First-principles data

According to r2SCAN+rVV10, the (100) orthorhombic LaScSe3 surface (Pnma, orthorhombic) has an IP of 5.67 eV.

According to r2SCAN, the (100) rock-salt YN surface has an IP of 3.32 eV.

At the r2SCAN+rVV10 level, the (10-1) monoclinic YSb3Te6 surface (P2_1/m, monoclinic) shows an IP of 4.31 eV.

At the r2SCAN level, the (100) monoclinic La7Cu16ScO32 surface (C2, monoclinic) shows an IP of 4.60 eV.

At the r2SCAN level, the (101) surface plane of schiavinatoite (NbBO4) shows an IP of 7.44 eV.

According to r2SCAN, the (110) surface of chalcopyrite NaPN2 (I-42d) has an IP of 5.40 eV.

According to r2SCAN+rVV10, the (001) monoclinic GeI2Cl surface (C2/m, monoclinic) has an IP of 6.90 eV.

According to r2SCAN, the (001) orthorhombic SrAu2SnS4 surface (I222, orthorhombic) has an IP of 6.27 eV.

At the r2SCAN level, the (100) monoclinic Ag2CdSiSe2S2 surface (C2, monoclinic) shows an IP of 5.17 eV.

According to r2SCAN, the (010) monoclinic Ag2HgGeS4 surface (Pc, monoclinic) has an IP of 5.94 eV.

At the r2SCAN level, the (001) tetragonal TbOBr surface (P4/nmm, tetragonal) (remark: 4f levels left out) shows an IP of 7.54 eV.

According to r2SCAN, the (0001) trigonal BaSn3O4 surface (P-3m1, trigonal) has an IP of 5.39 eV.

According to r2SCAN+rVV10, the (10-10) surface of W(N3)6 (P-3) has an IP of 7.22 eV.

At the r2SCAN+rVV10 level, the (100) surface of SnSe2 (P21/c) shows an IP of 6.15 eV.

According to r2SCAN, the (100) surface of Li2SiO3 (Cmc21) has an IP of 6.18 eV.

At the PBEsol level, the (110) surface of BaSrMgWO6 (F-43m) shows an IP of 5.71 eV.

At the r2SCAN level, the (010) orthorhombic K2SrCdSb2 surface (Pmc2_1, orthorhombic) shows an IP of 1.97 eV.

At the r2SCAN+rVV10 level, the (100) surface of Ag2CdGeTe2S2 (C2) shows an IP of 5.09 eV.

At the r2SCAN level, the (201) orthorhombic CaMg3O4 surface (Cmmm, orthorhombic) shows an IP of 4.86 eV.

At the r2SCAN level, the (010) orthorhombic Er3GaS6 surface (Pnnm, orthorhombic) (remark: 4f levels left out) shows an IP of 6.03 eV.

According to r2SCAN, the (100) surface of TiSnO4 (Cmmm) has an IP of 7.45 eV.

At the r2SCAN+rVV10 level, the (01-12) rhombohedral CaHgO2 surface (R-3m, rhombohedral) shows an IP of 6.36 eV.

At the r2SCAN level, the (010) wurtz-stannite Ag2CdGeS4 surface shows an IP of 5.70 eV.

According to r2SCAN, the (100) orthorhombic Ba4CaCrSi8B4O28 surface (Fmm2, orthorhombic) has an IP of 5.75 eV.